When Cr₄GeSe₈ (R3̄m) is calculated with HSE06 hybrid DFT, the calculated band gap is 0.00 eV.
We ran r2SCAN meta-GGA on NaGd₃Ti₂Sb₂O₁₄ (C2/m) and found that its mean Bader charge (Na) is 0.89 e, its mean Bader charge (Gd) is 2.19 e, its mean Bader charge (Ti) is 2.40 e, its mean Bader charge (Sb) is 3.11 e and its mean Bader charge (O) is -1.32 e.
When Ca₅In (P4/mmm) is calculated with r2SCAN meta-GGA, the colour CIELAB (L*) is 87, the colour CIELAB (a*) is -3, the colour CIELAB (b*) is 19 and the colour CIELAB (C*) is 19.
We ran r²SCAN+rVV10 shifted to the HSE06 gap on K2AgMgBr5 (Cmc21) and found that its onset of direct absorption at 1 per μm is 4.30 eV, its calculated onset above band gap is 0.16 eV, its onset of direct absorption at 10 per μm is 5.67 eV, its direct absorption at 589 nm is 0.00 per μm and its efficiency of an ideal solar cell 0.5 μm thick by direct absorption is 0.0 %.
We ran r2SCAN meta-GGA on HfTa₂ (P6₃/mmc) and found that its states at Fermi level with spin-orbit coupling is 1.59 per eV per atom and its cohesive energy with spin-orbit coupling is 6.95 eV/atom.
We ran r²SCAN+U on MgNiAu₂O₆ (C2/c) and found that its site moments (Ni) is 1.42 μB and its site moments (Au) is -0.12 μB.
When Cs₃AcPu₂Se₆ (C2/m) is calculated with r²SCAN+rVV10, the nearest neighbours (Pu–Se) is 2.96 Å, the nearest neighbours (Ac–Se) is 3.10 Å and the nearest neighbours (Cs–Se) is 3.55 Å.
When Au6InGe2 (C2/m) is calculated with r2SCAN meta-GGA, the mean Bader charge (Au) is -0.34 e, the mean Bader charge (In) is 0.85 e and the mean Bader charge (Ge) is 0.60 e.
When Y8CoGa2 (C2/m) is calculated with r2SCAN meta-GGA, the quadrupole coupling size (Ga) is 12.0 MHz and the highest NQR line (Ga) is 6.15 MHz.
We ran r²SCAN+rVV10 on NiMn2Te2 (Ibam) and found that its electrons per atom (filled shells, Ni 3d) is 9.0, its band centre from the valence band top (filled shells, Ni 3d) is -1.93 eV, its electrons per atom (filled shells, Mn 3d) is 5.4, its band centre from the valence band top (filled shells, Mn 3d) is -3.84 eV, its electrons per atom (filled shells, Te 5s) is 1.8 and its band centre from the valence band top (filled shells, Te 5s) is -12.62 eV.
When Ca₃ZnAl₃ (C2/m) is calculated with r2SCAN meta-GGA, the resistivity times mean free path along worst axis is 35.3 ×10⁻¹⁶ Ω m².
When CuPtO2 (Pmmm) is calculated with r2SCAN meta-GGA, the volume is 11.9 Å³/atom.
When Sr2PtIn6 (P-3m1) is calculated with r2SCAN meta-GGA, the field gradient Vzz (Sr) is 1.80 ×10²¹ V/m², the field gradient's asymmetry (Sr) is 0.00, the quadrupole coupling size (Sr) is 13.3 MHz, the highest NQR line (Sr) is 2.21 MHz, the field gradient Vzz (In) is -7.77 ×10²¹ V/m² and the field gradient's asymmetry (In) is 0.30.
We ran r2SCAN meta-GGA on Ca2CoIr3Ga4 (P-4m2) and found that its magnetic moment is 0.00 μB/atom.
When Bi₂Se (P3̄m1) is calculated with r²SCAN+rVV10, the absorption of a small sphere in water (400 to 700 nm) is 7.6 μm²/μm³ and the absorption of a small sphere in water (700 to 1350 nm) is 3.8 μm²/μm³.
When La₄RhIrSe₂ (P2/m) is calculated with r²SCAN+rVV10, the mean interband ε2 from 800 to 2500 nm is 6.2.
When Ca₂NiGa₃ (P6₃/mmc) is calculated with r2SCAN meta-GGA (remark: metallic, and in good metals electrons carry most of the heat), the bulk over shear modulus is 1.47, the longitudinal sound speed is 4.98 km/s, the transverse sound speed is 2.97 km/s, the mean sound speed is 3.29 km/s, the Debye temperature is 370 K and the minimum lattice thermal conductivity is 0.87 W/(m K).
When Zr₃GeO₈ (I4̄2m) is calculated with r²SCAN shifted to the HSE06 gap, the onset of direct absorption at 1 per μm is 5.95 eV, the calculated onset above band gap is 0.23 eV, the onset of direct absorption at 10 per μm is 6.15 eV, the direct absorption at 589 nm is 0.00 per μm and the efficiency of an ideal solar cell 0.5 μm thick by direct absorption is 0.0 %.
When Rb2Au3Tl (Pmma) is calculated with r2SCAN meta-GGA, the states at the Fermi level per eV per atom of its element (Au 5d) is 0.015, the states at the Fermi level per eV per atom of its element (Tl 6s) is 0.055 and the states at the Fermi level per eV per atom of its element (Tl 6p) is 0.22.
We ran r²SCAN+U on CrOF3 (P41) and found that its Curie temperature is 16 K, its mean field temperature is 22 K, its Curie Weiss temperature is 22 K, its magnon bandwidth is 22 meV, its spin wave stiffness is 31 meV Å² and its exchange stiffness is 0.21 pJ/m.
When Ti₂Rh (Cmcm) is calculated with r2SCAN meta-GGA, the formation energy is -0.62 eV/atom.
When B33 TiNi (Cmcm) is calculated with r2SCAN meta-GGA, the elastic constant (C44) is 107 GPa, the elastic constant (C55) is 92.8 GPa and the elastic constant (C66) is 6.3 GPa.
When VO2 (C2/m) is calculated with r²SCAN+U, the mean spins with what they induce (V) is 1 μB.
We ran r2SCAN meta-GGA on Cu₂ZnSi (R3̄m) and found that its states at the Fermi level per eV per atom of its element (Cu 3d) is 0.079, its states at the Fermi level per eV per atom of its element (Zn 3d) is 0.006 and its states at the Fermi level per eV per atom of its element (Si 3p) is 0.23.